First-principles data

Al6WO12 (R-3)
functional: r2SCAN
lattice thermal conductivity in its best direction at 300 K by the Boltzmann equation in r2SCAN: 14.86 W/(m K)